First-principles data

## As₂Se₃ (space group Pnma), at the lattice parameters of As₂S₃
mBEEF results
theoretical band gap: 0.7 eV
lab value: unstrained As2Se3 (amorphous): optical gap = 1.76 eV (Tauc plot)